Computed values

Within EAM (force field), Al6Co (space group R-3m, no. 166) (remark: without LO-TO splitting) is found to have a highest zone-center phonon of 296 cm-1. V3PbC (space group Cmcm) was studied in TM, where its theoretical band gap equals 0.00 eV. Within MACE-MPA-0 (machine-learned potential), hexagonal delafossite CuO2Sc (uniaxially strained by +0.75% along [0001]) is found to have an energy relative to the unstrained cell of 0.623 meV/atom and a uniaxial stress, positive in tension of 2.009 GPa. Within PBEsol, PbSi4 (space group Imm2, no. 44) (keeping the SnSi4 lattice) is found to have a theoretical band gap of 0.00 eV. Sc5MnPd4 (space group P4/mmm) was studied in r²SCAN, where its magnetic moment equals 0.32 μB/atom. Within RPA@PBEsol, NNiScSe (space group P4/mmm, no. 123) (remark: doubtful: it includes the strain energy of another functional's geometry) is found to have a formation energy of -0.68 eV/atom. Within PET-OMat-S (machine-learned potential), Ge4La2MnNi3 (space group P-4m2, no. 115) is found to have a shear modulus (Hill average) of 45.75 GPa, a Young's modulus (Hill average) of 118.5 GPa, an elastic constant C11 of 155.0 GPa, an elastic constant C12 of 50.12 GPa, an elastic constant C13 of 79.47 GPa and an elastic constant C33 of 140.1 GPa. Within r²SCAN, In6S7 (space group P21/m) (-0.75% biaxial strain in the (010) plane) is found to have a longest distance from In to its first shell of neighbours of 3.079 Å and a strain normal to the (010) plane of 0.473 %. Mn5B2 (space group C2/c) (+1% uniaxial strain along [010]) was studied in PBEsol, where its longest distance from Mn to its first shell of neighbours equals 2.131 Å and its mean transverse strain equals -0.321 %. P4Pb2SiSn (space group I-4, no. 82) was studied in LDA (remark: doubtful: it relaxed to a cell whose proportions differ from the given one's by over 8%), where its lowest optical phonon at the zone centre (negative if imaginary) equals 36.47 cm⁻¹. Within r²SCAN, ordered Sr0.5Ca0.5Se2 (space group P4/nbm, no. 125) is found to have a volume of 26.2 Å³/atom. Within PBEsol, BaLi4Sb2 (space group R-3m) is found to have a volume of 24.1 Å³/atom. Within r²SCAN, BiGaNi2O6 (space group R3, no. 146) (-1.2% isotropic strain within the (11-20) plane) is found to have a magnetic moment of 0.20 μB/atom. Fe2O12Se3 (space group P2_1/c, no. 14) was studied in r²SCAN (remark: not the ground state), where its lowest optical phonon at the zone centre (negative if imaginary) equals 53.85 cm⁻¹. CuO (space group P63mc) was studied in RPA@r2SCAN, where its formation energy equals -0.48 eV/atom. In experiments on CuO (monoclinic, C2/c), the formation enthalpy is -157.3 kJ/mol. Within MN15-L, C3MnN3Rb (space group Fm-3m, no. 225) (keeping the CsMnC3N3 lattice) is found to have a magnetic moment of 0.12 μB/atom. Within HSE06, Ni3In (space group Pm-3m) (+4.5% shear strain between [001] and [110]) is found to have a density of states within about 0.2 eV of the Fermi level of 0.317 states/eV per atom, a spin polarisation near the Fermi level of -6.02 %, a largest spin moment on one atom of 0.581 μB, an energy relative to the unstrained cell of 8.329 meV/atom and a shear stress of 4.402 GPa. Within vdW-DF-cx, As2Bi2Hf3Ti (space group P-6m2, no. 187) is found to have a density of states within about 0.4 eV of the Fermi level of 0.380 states/eV per atom. Within PET-OMat-S (machine-learned potential), Cu2HgSSe3Sn (space group Amm2, no. 38) is found to have a shear modulus (Hill average) of 16.91 GPa, a Young's modulus (Hill average) of 45.86 GPa, a highest zone-centre vibration of the computed cell of 289.4 cm⁻¹, an energy relative to the Cm order of 40.52 meV/atom, a Poisson's ratio (Hill average) of 0.355 and a longitudinal speed of sound in a polycrystal of 3.548 km/s. As6Pb6RaSr2 (space group P-31m, no. 162) was studied in r²SCAN, where its volume equals 32.0 Å³/atom. Within PBEsol, ordered CdS0.5Se0.5 (space group P3m1, no. 156) is found to have a hole mass (harmonic mean over directions) of 0.231 m_e. Within HSE06+D3(BJ), NbS6TiV (space group R3, no. 146) (keeping the VHfNbS6 lattice) is found to have a magnetic moment of 0.22 μB/atom. Al2Fe7 (space group P-3m1, no. 164) was studied in r²SCAN, where its formation energy equals -0.17 eV/atom. Within LDA, B2Fe2Pd (space group P4/mbm, no. 127) is found to have a formation energy of -0.19 eV/atom. Within r²SCAN, Hf2O8TaTi (space group C2/m, no. 12) is found to have a mean distance from the Ta site to its 6 nearest neighbours of 1.992 Å. Fe4Ir (space group I4/m, no. 87) (-1.2% isotropic strain within the (100) plane) was studied in PBEsol, where its magnetic moment equals 2.01 μB/atom. Within r2SCAN+rVV10, C6HBr2N3O6 (space group C2) (at 4.5 GPa) is found to have a theoretical smallest direct gap of 2.345 eV. Al2Co5Ti3 (space group P4/mmm, no. 123) was studied in r²SCAN, where its volume equals 12.6 Å³/atom. Within r²SCAN, AgSnZr (space group P-62m, no. 189) is found to have a bulk modulus of 106 GPa. Within LDA, Sr2In6Cd (space group P-3m1) is found to have a density of states within about 0.2 eV of the Fermi level of 0.441 states/eV per atom. Within PET-OMat-S (machine-learned potential), Fe4Ni3Mn (space group Pmmm) is found to have a formation energy of 0.00 eV/atom. BiCa2MgSb (space group Cmc2_1, no. 36) was studied in MACE-MPA-0 (machine-learned potential), where its formation energy equals -0.81 eV/atom.